Calculated properties

| Formula | Symmetry | System | Method | Nearest-neighbour distance d$_{NN}$ of Sn (neighbour: Zn), charge 0 [Å] | Δr(Sn) from the lattice site, q = 0 [Å] | Nearest-neighbour distance d$_{NN}$ of Sn (neighbour: Zn), charge -1 [Å] | Δr(Sn) from the lattice site, q = -1 [Å] | Nearest-neighbour distance d$_{NN}$ of Sn (neighbour: Zn), charge -2 [Å] | Δr(Sn) from the lattice site, q = -2 [Å] |
|---|---|---|---|---|---|---|---|---|---|
| cubic ordered ZnSe$_{0.25}$S$_{0.75}$ | P$\bar{4}$3m, no. 215 | Sn at the S position, chemically ordered alloy | DD-RSH-CAM | 2.61 | 0.01 | 2.51 | 0.03 | 2.46 | 0.03 |